Calculated properties

DFT (r2SCAN) predicts that orthorhombic ScSnZr2 in Cmcm (remark: metallic, and in good metals electrons carry most of the heat) has a bulk/shear modulus ratio of 1.84, a longitudinal speed of sound of 4.85 km/s, a shear wave velocity of 2.72 km/s, an average acoustic velocity of 3.03 km/s, a characteristic Debye temperature Θ of 314 K and a minimal lattice thermal conductivity (k_min) of 0.69 W/(m K).